## monoclinic SnInPd3(100) surface [C2/m], 14.6 Å thick film
r2SCAN meta-GGA results
average DOS within approximately ±0.2 eV of the Fermi level: 0.332 states/eV per atom

## monoclinic Al6Cu2AgNi(010) surface [Cm], 6.2 Å thick film
r2SCAN meta-GGA results
remark: doubtful
average DOS within approximately ±0.2 eV of the Fermi level: 0.328 states/eV per atom

## Zr3FeCu [C2/m]
DFT (PBEsol) results
average DOS within approximately ±0.2 eV of the Fermi level: 0.969 states/eV per atom
Hill-averaged shear modulus GH: 23.78 GPa
isotropic Young's modulus in the Voigt–Reuss–Hill (VRH) scheme: 66.79 GPa
ν (Hill average): 0.404
longitudinal sound speed in the polycrystalline material: 4.500 km/s
isotropic aggregate VS: 1.803 km/s

## monoclinic Ta2TiC2 [C2/c]
r2SCAN meta-GGA results
average DOS within approximately ±0.2 eV of the Fermi level: 0.509 states/eV per atom

## tetragonal Pt2CaGeSi(100) surface [P4/nmm], 6.4 Å thick film
HSE06 hybrid DFT results
average DOS within approximately ±0.2 eV of the Fermi level: 0.477 states/eV per atom

## BaCrS3 [P63/mmc]
DFT (PBEsol) results
average DOS within approximately ±0.2 eV of the Fermi level: 0.689 states/eV per atom
degree of spin polarisation around EF: 67.50 %
second-order elastic constant C11: 82.69 GPa
second-order elastic constant C12: 45.12 GPa
second-order elastic constant C13: 29.15 GPa
second-order elastic constant C33: 137.8 GPa

## orthorhombic CuLa3(100) surface [Pnma], 10.5 Å thick film
r2SCAN+SOC results
average DOS within approximately ±0.2 eV of the Fermi level: 1.256 states/eV per atom

## Rh6Al2B [Fm-3m], (111) surface, 18.0 Å film
r2SCAN meta-GGA results
average DOS within approximately ±0.2 eV of the Fermi level: 0.668 states/eV per atom

## rhombohedral GaPd2La(11-20) surface [R-3m], 6.6 Å thick film
rev-vdW-DF2 results
average DOS within approximately ±0.2 eV of the Fermi level: 0.600 states/eV per atom

## orthorhombic Ge5Si3C2(100) surface [Imm2], 5.4 Å thick film
DFT-LDA results
remark: doubtful: the cells may differ in a second way, such as a distortion that only some of them made, so their differences needn't come from the stated change
average DOS within approximately ±0.2 eV of the Fermi level: 0.362 states/eV per atom

## NiAs-type TiS(11-20) surface, 8.0 Å thick film
HSE06 hybrid DFT results
average DOS within approximately ±0.2 eV of the Fermi level: 0.370 states/eV per atom

## tetragonal CoTi2(100) surface [I4/mcm], 5.8 Å thick film
DFT (PBEsol) results
average DOS within approximately ±0.2 eV of the Fermi level: 1.549 states/eV per atom